cubic Li2AgSn (#225) by PBEsol+D3(BJ) => density of electronic states g(E) within roughly 0.4 eV on either side of the Fermi level 0.297 states/eV per atom
AlB2-type MnB2 by AM05 => density of electronic states g(E) within roughly 0.4 eV on either side of the Fermi level 0.273 states/eV per atom, maximum spin magnetic moment on a single atom 2.186 Bohr magnetons; vs measured: ordered moment = 2.6 μB (for Mn, 77 K)
monoclinic Co3Ni2Si10 (#12), Zn atom occupying a Si lattice site (site 5 of 5), 1 in every 30 substituted by DFT-PBE => density of electronic states g(E) within roughly 0.4 eV on either side of the Fermi level 0.250 states/eV per atom
trigonal Zr3CN2 (#164), O atom occupying a N lattice site, 1 in every 8 substituted by DFT (LDA) => density of electronic states g(E) within roughly 0.4 eV on either side of the Fermi level 0.304 states/eV per atom
rock-salt HfN (#225) by DFT-PBE => density of electronic states g(E) within roughly 0.4 eV on either side of the Fermi level 0.298 states/eV per atom
NiAu (R-3m), neutral Ni-on-Au antisite, 32-atom cell by DFT-PBE (remark: doubtful) => density of electronic states g(E) within roughly 0.4 eV on either side of the Fermi level 1.192 states/eV per atom, spin polarization near EF -55.36 %, net spin magnetic moment per cell 7.814 Bohr magnetons
Si-II, substitutional In atom, 1 in every 48 substituted by DFT-r2SCAN => density of electronic states g(E) within roughly 0.4 eV on either side of the Fermi level 0.351 states/eV per atom
monoclinic HfTi2NbN4 (#12), Zr atom occupying a Hf lattice site, Zr doping level: 16.7% by DFT (LDA) => density of electronic states g(E) within roughly 0.4 eV on either side of the Fermi level 0.392 states/eV per atom
trigonal TiW3Al2C2 (#164), O atom occupying a C lattice site (site 1 of 3), O doping level: 25% by DFT-PBEsol => density of electronic states g(E) within roughly 0.4 eV on either side of the Fermi level 0.499 states/eV per atom
trigonal NbSn2S6 (#164) by DFT (LDA) => density of electronic states g(E) within roughly 0.4 eV on either side of the Fermi level 0.231 states/eV per atom
rhombohedral InAlPSb (#160), Ge atom occupying a Sb lattice site, Ge doping level: 25% by RPBE+D3 => density of electronic states g(E) within roughly 0.4 eV on either side of the Fermi level 0.138 states/eV per atom
rhombohedral InAlNSb (#160), O atom occupying a N lattice site, 1 in every 7 substituted by DFT (LDA) (remark: doubtful) => density of electronic states g(E) within roughly 0.4 eV on either side of the Fermi level 0.283 states/eV per atom
HfZr3N4 (C2/m), neutral Zr vacancy (site 1 of 3), 32-atom cell by DFT (LDA) => density of electronic states g(E) within roughly 0.4 eV on either side of the Fermi level 0.248 states/eV per atom
Nb6AlGa (Pm-3), neutral Al-on-Ga antisite, 32-atom cell by DFT-r2SCAN => density of electronic states g(E) within roughly 0.4 eV on either side of the Fermi level 1.179 states/eV per atom
cubic PtHgSn (#216), Ni atom occupying a Pt lattice site, 1 in every 8 substituted by DFT-PBE => density of electronic states g(E) within roughly 0.4 eV on either side of the Fermi level 0.433 states/eV per atom
trigonal Si3CSn2 (#156), neutral interstitial Si, 24-atom supercell by LAK => density of electronic states g(E) within roughly 0.4 eV on either side of the Fermi level 0.187 states/eV per atom
orthorhombic WMoN2 (#25), Sb atom occupying a W lattice site, Sb doping level: 25% by DFT-PBE => density of electronic states g(E) within roughly 0.4 eV on either side of the Fermi level 0.454 states/eV per atom
tetragonal MgLa2Ni2 (#127), Zn atom occupying a Ni lattice site, Zn doping level: 12.5% by DFT-PBEsol => density of electronic states g(E) within roughly 0.4 eV on either side of the Fermi level 0.765 states/eV per atom
tetragonal Sc2Ni2Sn (#127), neutral Sn vacancy, 30-atom supercell by DFT-PBEsol => density of electronic states g(E) within roughly 0.4 eV on either side of the Fermi level 0.687 states/eV per atom
Ru5Pt3 (P-6m2) by DFT-PBEsol => density of electronic states g(E) within roughly 0.4 eV on either side of the Fermi level 1.034 states/eV per atom
rhombohedral Zr2V3Fe (#166), Sc atom occupying a Zr lattice site, Sc doping level: 12.5% by DFT-r2SCAN => density of electronic states g(E) within roughly 0.4 eV on either side of the Fermi level 0.942 states/eV per atom
rhombohedral CoFe (#166), Zn atom occupying a Fe lattice site, 1 in every 16 substituted by DFT-PBE => density of electronic states g(E) within roughly 0.4 eV on either side of the Fermi level 1.147 states/eV per atom, spin polarization near EF -45.75 %, net spin magnetic moment per cell 62.74 Bohr magnetons, maximum spin magnetic moment on a single atom 2.486 Bohr magnetons
Zr2CS MAX phase (#194), Hf atom occupying a Zr lattice site, 1 in every 16 substituted by r2SCAN+rVV10 => density of electronic states g(E) within roughly 0.4 eV on either side of the Fermi level 0.219 states/eV per atom
tetragonal LaRu2Al2B (#123), C atom occupying a B lattice site, C doping level: 25% by DFT-PBEsol => density of electronic states g(E) within roughly 0.4 eV on either side of the Fermi level 0.396 states/eV per atom
hexagonal TiMoS4 (#187), Al atom occupying a Ti lattice site, 1 in every 4 substituted by GFN1-xTB (tight binding) (remark: doubtful: it relaxed to a cell whose proportions differ from the given one's by over 8%) => density of electronic states g(E) within roughly 0.4 eV on either side of the Fermi level 0.406 states/eV per atom
hexagonal Fe2SnGe (#187) by DFT-PBEsol => density of electronic states g(E) within roughly 0.4 eV on either side of the Fermi level 0.889 states/eV per atom, spin polarization near EF -46.04 %, maximum spin magnetic moment on a single atom 1.517 Bohr magnetons
hexagonal W4MoN5 (#187), neutral N vacancy (site 3 of 3), 40-atom supercell by TPSS => density of electronic states g(E) within roughly 0.4 eV on either side of the Fermi level 0.488 states/eV per atom
trigonal Ta3NbS7Se (#156), Cl atom occupying a Se lattice site, 1 in every 4 substituted by PBE+D3(BJ) => density of electronic states g(E) within roughly 0.4 eV on either side of the Fermi level 0.598 states/eV per atom
TaCd3 (P4/mmm), W substituting for Ta, under +0.5% of biaxial strain in the (001) plane, 1 in 8 by DFT-PBEsol => density of electronic states g(E) within roughly 0.4 eV on either side of the Fermi level 0.365 states/eV per atom
orthorhombic Y2CoGa8 (#65) by DFT (LDA) => density of electronic states g(E) within roughly 0.4 eV on either side of the Fermi level 0.323 states/eV per atom
B2 CoAl (Pm-3m) by DFT-PBEsol (remark: doubtful) => density of electronic states g(E) within roughly 0.4 eV on either side of the Fermi level 0.427 states/eV per atom
Nb2CAs MAX phase (#194) by DFT-PBEsol => density of electronic states g(E) within roughly 0.4 eV on either side of the Fermi level 0.357 states/eV per atom